Computed values

IrLaSi3 [I4mm, tetragonal], Pt-on-Ir substitution, 1 in 5 by DFT-LDA → DOS near EF (about ±0.4 eV) 0.332 states/eV per atom
BiLuLi2S4(010) surface [C2/m, monoclinic], 9.6 Å film by PW91 → E_vac − E_VBM 4.8 eV
GeBi2Te4 [R-3m, rhombohedral], two-dimensional structure, 1 layer by HSE03 → E_vac − E_VBM 5.4 eV
Ti2NiCoO6 [R3, rhombohedral] by optB88-vdW+U (remark: not the ground state) → magnetization M 0.5 μ_B/atom
Li18Si7Ge [P3m1] by GGA-PBE → DOS near EF (about ±0.4 eV) 0.202 states/eV per atom, formation energy referenced to the P63/mmc phases of Li9Ge4 and Li9Si4 1.835 meV/atom
GaSc2N3 [P-3m1, trigonal], Cd-on-Ga substitution, 1 in 4 by GGA-PBEsol → substitution energy E_sub 2.9 eV
TlNaO2 [R-3m, rhombohedral], Cl-on-O substitution, 1 in 14 by r2SCAN meta-GGA → substitution energy E_sub 1.2 eV
NbTaO5 [Pm, monoclinic], neutral O vacancy defect (next to 2 Ta), 28-atom cell by HSE06 hybrid DFT (remark: doubtful: the moment doesn't fit the electron count, so bands are partly filled on this k-mesh) → calculated width of the largest electronic gap close to EF 3.121 eV, calculated E_LUMO − E_HOMO 0.000 eV, total spin moment ms of the cell 0.750 μB, maximum atom-resolved spin moment 0.090 μB